DFT results

B₂NP (P-6m2) by rev-vdW-DF2 -> formation energy 0.11 eV/atom
BC₂Ta (P6₃mc) by optB88-vdW (remark: doubtful: it includes the strain energy of another functional's geometry) -> formation energy 0.44 eV/atom
CrO₆Te (Pmn2₁) by rev-vdW-DF2 -> formation energy -1.14 eV/atom
C₂SiTa (P6₃mc) by DFT (r2SCAN) -> formation energy -0.11 eV/atom
HfZrN2 (P3m1) by PET-OMat-S (machine-learned potential) -> formation energy -1.77 eV/atom
ordered MoS₁.₅Se₀.₅, two-dimensional (2D) nanosheet by DFT (LDA) -> formation energy -0.96 eV/atom
Bi₃SbSe₆, two-dimensional (2D) nanosheet by PW91 (remark: doubtful: it includes the strain energy of another functional's geometry) -> formation energy -0.33 eV/atom
CaSc₂Si₂ (P4mm) by PET-OMAD-S (machine-learned potential) -> formation energy -0.26 eV/atom
B3 zinc oxide by revPBE -> formation energy -1.42 eV/atom; vs observed: ZnO (zincite, P63mc): formation enthalpy = -83.7 kcal/mol (298 K)
Cu₂MgS₂Se (P3m1) by optB88-vdW (remark: doubtful: it includes the strain energy of another functional's geometry) -> formation energy -0.56 eV/atom
ordered Hf₀.₅Ti₀.₅S₂ (P2₁/m) by DFT (r2SCAN) -> formation energy -1.56 eV/atom
Sc2GaN3 (P-3m1) by DFT-PBE (remark: doubtful: it includes the strain energy of another functional's geometry) -> formation energy -1.25 eV/atom
C₂HfSi (R3m) by PET-OMat-S (machine-learned potential) -> formation energy -0.03 eV/atom
As₂In₃Sb (Cm), Cm-ordered, unlike-pair fraction 50% by DFT (r2SCAN) (remark: doubtful: it includes the strain energy of another functional's geometry) -> formation energy -0.33 eV/atom
inverse spinel magnesium orthostannate (Imma) by MACE-MPA-0 (machine-learned potential) -> formation energy -2.42 eV/atom
LiMn₃O₆Rb (C2) by r2SCAN+rVV10 (remark: doubtful: it includes the strain energy of another functional's geometry) -> formation energy -2.00 eV/atom